Calculated properties

La8Co3Ni2 in C2/m / DFT (r2SCAN) / mean Bader charge (La): 0.92 e / mean Bader charge (Co): -1.49 e / mean Bader charge (Ni): -1.43 e
Ba2NiCu in R3m / r2SCAN+rVV10 / mean Bader charge (Ba): 0.74 e / mean Bader charge (Ni): -0.81 e / mean Bader charge (Cu): -0.67 e
Rb2HfSi2O7 in P2_1/m / DFT (r2SCAN) / mean Bader charge (Rb): 0.87 e / mean Bader charge (Hf): 2.82 e / mean Bader charge (Si): 3.32 e / mean Bader charge (O): -1.60 e
Ga2CrSbO8 in Cmmm / r2SCAN+U / mean Bader charge (Ga): 2.06 e / mean Bader charge (Cr): 2.23 e / mean Bader charge (Sb): 3.10 e / mean Bader charge (O): -1.18 e
Cu2GaTe2Se in Cc / r2SCAN+rVV10 / mean Bader charge (Cu): 0.27 e / mean Bader charge (Ga): 0.83 e / mean Bader charge (Te): -0.33 e / mean Bader charge (Se): -0.70 e
KAcSiS4 in P2_1/m / r2SCAN+rVV10 / mean Bader charge (K): 0.85 e / mean Bader charge (Ac): 2.10 e / mean Bader charge (Si): 2.70 e / mean Bader charge (S): -1.41 e
Fe13O14 in R-3 / r2SCAN+U / mean Bader charge (Fe): 1.50 e / mean Bader charge (O): -1.40 e
CuTi4N3 in P6_3/mmc / DFT (r2SCAN) / mean Bader charge (Cu): -1.05 e / mean Bader charge (Ti): 1.65 e / mean Bader charge (N): -1.84 e